Ni6Ge2Si(10-10) slab in P-62m, film thickness 5.6 Å
functional: PBEsol
D(E) averaged from about 0.2 eV below to about 0.2 eV above EF: 0.654 states/eV per atom

Ca2Pd3(100) slab in P4/mbm, film thickness 3.5 Å
functional: r2SCAN
D(E) averaged from about 0.2 eV below to about 0.2 eV above EF: 0.455 states/eV per atom

La4Ir2Rh in C2/m, (001) surface, 12.6 Å film
functional: r2SCAN
D(E) averaged from about 0.2 eV below to about 0.2 eV above EF: 0.594 states/eV per atom

Ca2Ir2In, (100) film, about 10 Å thick (on the ordered crystal's own axes), with Ba for the outermost Ca
functional: LDA
D(E) averaged from about 0.2 eV below to about 0.2 eV above EF: 0.538 states/eV per atom

Mg4PdAu2, film, in (0001) orientation,, roughly 15 angstroms thick, using the ordered phase's crystallographic axes
functional: r2SCAN
D(E) averaged from about 0.2 eV below to about 0.2 eV above EF: 0.354 states/eV per atom

V7Co6(10-11) slab in R-3m, film thickness 11.9 Å
functional: r²SCAN+rVV10
D(E) averaged from about 0.2 eV below to about 0.2 eV above EF: 1.327 states/eV per atom

Fe7Ir in I4/mmm
functional: PBEsol
D(E) averaged from about 0.2 eV below to about 0.2 eV above EF: 0.899 states/eV per atom
degree of spin polarisation around EF: 29.69 %
isotropic shear modulus μ (Hill approximation): 95.70 GPa
Young's modulus (Voigt–Reuss–Hill average): 249.6 GPa
elastic stiffness coefficient c11: 353.5 GPa
elastic stiffness coefficient c12: 104.1 GPa

CoCuAl2(110) slab in Fm-3m, film thickness 6.1 Å
functional: MVS
D(E) averaged from about 0.2 eV below to about 0.2 eV above EF: 0.586 states/eV per atom

Sc6SiSe5 in C2/m, (010) surface, 5.7 Å film
functional: HSE06
D(E) averaged from about 0.2 eV below to about 0.2 eV above EF: 0.316 states/eV per atom

Rh3Pd(110) slab in P4/mmm, film thickness 5.7 Å
functional: PBEsol
D(E) averaged from about 0.2 eV below to about 0.2 eV above EF: 1.758 states/eV per atom

RuAl8, film, in (100) orientation,, parent-cubic {110} orientation, with a thickness of about 13 Å
functional: LDA
D(E) averaged from about 0.2 eV below to about 0.2 eV above EF: 0.430 states/eV per atom

Hf2TaS3Te3 in Cm, 2D sheet, 1L
functional: r²SCAN+D3(BJ)
D(E) averaged from about 0.2 eV below to about 0.2 eV above EF: 0.420 states/eV per atom